Simulation summary

At the PBEsol level, the neutral v_Al defect (4-fold site) in ordered SrZn2In0.5Al1.5 [P-4m2] (30-atom supercell, elemental reference states) shows a ΔE_f of 1.39 eV. At the HSE06 level, the (110) surface of YTaN2O [Pmc21] (12.5 Å film) shows an ionization energy of 6.49 eV.